compound  space group  system  method  remark  theoretical band gap [eV]  experiment
tetragonal double perovskite strontium zinc tungstate  -  -  PBEsol  -  3.0  -
CaBiF6  P-3, trigonal  -  optPBE-vdW  -  0.0  -
Zr3Ti3Ir2  R32, rhombohedral  -  PBEsol  -  0.0  -
Pt3Rh3Al2  Pmmm, orthorhombic  -  HSE06  -  0.0  -
Bi2O2S  Pnnm  -  DD-r²SCANH  -  1.6  -
Zr2HfS2Se4  P3m1, trigonal  (0001) in-plane biaxial strain of -0.75%  rVV10  -  0.2  -
C6H10Cl4N4Pt  P-1, triclinic  P = 0.5 GPa  optB88-vdW  -  2.2  -
Al3SiCP2N  Pm, monoclinic  Pm-type order, 62% pairs of dissimilar atoms  r²SCAN+D3(BJ)  -  0.8  -
V2CrP6  P6/mmm, hexagonal  -  r²SCAN  -  0.0  -
lanthanum orthoantimonate  I41/a, tetragonal  -  r²SCAN  -  3.4  -
rock-salt scandium monoselenide  -  (111) in-plane biaxial strain of -4.5%  r²SCAN  -  0.0  -
HgS  Pm-3m  -  HSE06  -  0.0  HgS (P3121): band gap 2.1 eV (red form)
PdCuSn6  R-3, rhombohedral  in the unit cell of PdAuSn6  HSE12  -  0.0  -
C14H26NiO6  P-1, triclinic  -  rVV10  -  1.5  -
K2AsGeH  P21/m, monoclinic  -  vdW-DF-cx  -  0.4  -
ZrSn2O6  P-31m, trigonal  -  DSH  -  5.9  -
C5H11NO2  P21/c, monoclinic  P = 4 GPa  r²SCAN+D3(BJ)  -  6.3  -
MoOs3  Pmmn, orthorhombic  (100) in-plane biaxial strain of +0.75%  HSE12s  -  0.0  -
Rb2TiBr4I2  C2/m  -  PBEsol  -  1.1  -
TiRh7  Fm-3m, cubic  -  r²SCAN  -  0.0  -
beta-GaS  P63/mmc  -1.5% uniaxial strain along [11-20]  HSE06+D3  -  2.6  unstrained GaS (P63/mmc): band gap 2.5 eV
SrPdS2O  Cmcm, orthorhombic  in the unit cell of SrNiS2O  HISS+SOC  doubtful: it relaxed to a cell whose proportions differ from the given one's by over 8%  0.8  -
body-centered cubic sulphur hexafluoride  -  P = 2 GPa  HSE06+D3  -  9.4  -
Mn6ZnSn  Pm, monoclinic  P = 4 GPa  HISS  -  0.0  -